First-principles data

Formula, Symmetry, System, Functional, Result
Mo2HfO5, "Cc, no. 9", -, r2SCAN, density 8.14 g/cm³; ΔE vs. competing phases 102 meV/atom; cohesive energy of the solid 6.49 eV/atom; DOS(EF) 0.14 per eV per atom
SeI2O6, "C2/c, no. 15", -, r²SCAN+rVV10, computed E_gap 2.16 eV
RhYLa2O6, "Pc, no. 7", -, r2SCAN, formation enthalpy -3.05 eV/atom
SnCaN2, "R-3m, no. 166", -, r²SCAN+rVV10, net magnetic moment μ 0.00 μB/atom
AuAs2P, I-42d, (114) surface, r²SCAN+rVV10, specific surface energy 0.46 J/m²
Pd4NiSr, "P-6m2, no. 187", "double counting: fixed, bands: r2scan, kelvin: 600", r²SCAN+DMFT at 600 K with a fixed double counting, "magnetic-ion character at the poorer band edge in DMFT, set to 0 if gapless or if a wide band determines the gap 0.00 %"
Ga2Ge7, "P6_3/mmc, no. 194", -, r2SCAN, average volume per atom 22.5 Å³/atom
SnLa2O5, "Pccn, no. 56", -, r²SCAN+rVV10, density 7.16 g/cm³; ΔE vs. competing phases 40 meV/atom; cohesive energy of the solid 6.38 eV/atom
Fe2GeSi, P21, "double counting: fixed, bands: pbesol, kelvin: 600", PBEsol+DMFT at 600 K with a fixed double counting, "magnetic-ion character at the poorer band edge in DMFT, set to 0 if gapless or if a wide band determines the gap 0.00 %"
IrCoO3, "P6_3/mmc, no. 194", -, r²SCAN+U, average volume per atom 11.0 Å³/atom
In3BiTe6, "P2_1/c, no. 14", -, r²SCAN+rVV10, average volume per atom 36.5 Å³/atom
AsTeO4Br, "P-1, no. 2", -, r²SCAN+rVV10, density 4.77 g/cm³; cohesive energy of the solid 3.68 eV/atom